Calculated properties

am-InGaZnO$_4$, O atom (bonded to 1 In, 2 Ga and 1 Zn; 4.00 Å from the defect) at interstitial H (charge -1; as a hydroxyl; nearest metals Zn at 2.3 Å, Ga at 2.3 Å, Ga at 2.5 Å, Ga at 2.6 Å and Zn at 2.9 Å) by r²SCAN (remark: not checked against measurements; a learned potential made the glass; it may ionize in a larger cell; metals trap two of the electrons, and in HSE06 such forms are almost never as stable as charge +1; without the cell's charged background, about 0.2 eV higher per unit of positive charge; with the core hole its sign may differ) => initial-state O 1s core-level binding energy shift relative to the O average in the defect-free film -0.05 eV, initial-state O 1s core-level binding energy shift relative to the same atom in the defect-free structure 0.13 eV